Calculated properties

Within DFT (LDA), R-type (parallel) bilayer GaS sliding from the AbbA BccB state to the AbbA CaaC state (εxx = εyy = +2%, atomic planes listed from the bottom, A/B/C for anions and a/b/c for cations) (remark: the same calculation in r2SCAN+rVV10 missed its lab check) is found to have a shear soliton width (Frenkel-Kontorova model) of 4.00 nm.

the AbbA BccB → AbbA CaaC sliding transition in GaSe-type Ga2SeTe bilayers with Se faces at the interface (Te-Ga-Ga-Se below, Se-Ga-Ga-Te above) (stacking notation starts at the bottom, capitals mark anions) was studied in r²SCAN+rVV10 (remark: this method missed its lab check), where its shear soliton width (Frenkel-Kontorova model) equals 4.03 nm.